First-principles data

[r²SCAN+rVV10] AuTe2S [P-1]: gold 5d density of states at the Fermi energy per eV per gold atom = 0.12, tellurium 5s density of states at the Fermi energy per eV per tellurium atom = 0.031, tellurium 5p density of states at the Fermi energy per eV per tellurium atom = 0.35, sulfur 3p density of states at the Fermi energy per eV per sulfur atom = 0.30
[r²SCAN+rVV10] Y2CuInSe4 [Cmcm]: hole effective mass along the b axis = 0.38 m₀, a-axis hole effective mass = 0.53 m₀, hole effective mass along the c axis = 1.4 m₀
[DFT (r2SCAN)] Co4Ni8Rh [C2/m]: plasma frequency = 5.16 eV, Fermi velocity vF (rms) = 3.63 ×10⁵ m/s, resistivity–mean free path product (ρλ) = 9.92 ×10⁻¹⁶ Ω m², smallest principal plasma frequency = 4.94 eV, plasma frequency along the direction where it is highest = 5.46 eV, ρλ along the most favorable axis = 8.95 ×10⁻¹⁶ Ω m²
[DFT (r2SCAN)] V6SnP [Pm-3]: volume-normalized absorption cross section of a small nanosphere in water (400–700 nm) = 11 μm²/μm³, volume-normalized absorption cross section of a small nanosphere in water (700–1350 nm) = 3.6 μm²/μm³
[hybrid DFT (HSE06)] C16H14ClNO4 [P-1]: computed direct band gap = 2.88 eV, computed Eg^SOC = 2.87 eV
[DFT (r2SCAN)] Rh2AuZn3 [P4/mmm]: imaginary dielectric function ε2 (interband only) at 3 eV = 9.9, imaginary dielectric function ε2 (interband only) at 5 eV = 6.1
[DFT (r2SCAN)] La2Ni16In [R3m] (remark: metallic, and in good metals electrons carry most of the heat): Pugh's ratio B/G = 2.31, longitudinal speed of sound = 5.20 km s⁻¹, transverse speed of sound = 2.72 km s⁻¹, average sound speed v_avg = 3.05 km s⁻¹, ΘD = 384 K, lower limit of lattice thermal conductivity = 1.1 W/m-K
[DFT (r2SCAN)] CsRb3P2O7 [C2/m]: hole effective mass at 17° from the a axis = 4.5 m₀, hole effective mass along the b axis = 5.5 m₀, hole effective mass at 17° from the c* axis = 20 m₀
[DFT (r2SCAN)] Ba2In6Sn3 [P-62m]: hyperbolic spectral bandwidth Δ(ħω) = 0.00 eV, mean interband ε″ (800–2500 nm) = 47
[DFT (r2SCAN)] Mg2RhGe [R3m]: ΔHf = -0.44 eV/atom
[DFT (r2SCAN)] Sr4Ca4Mg [I4/mmm]: Vzz at the Sr nucleus = 0.64 ×10²¹ V/m², strontium electric field gradient (EFG) asymmetry parameter = 0.55, magnitude of the Sr quadrupole coupling constant = 4.75 MHz, highest NQR transition frequency for Sr = 0.772 MHz, Vzz at the Ca nucleus = -0.22 ×10²¹ V/m², calcium electric field gradient (EFG) asymmetry parameter = 0.15
[r²SCAN+rVV10] C12H13N5O2S [P-1]: computed VBM–CBM gap = 3.19 eV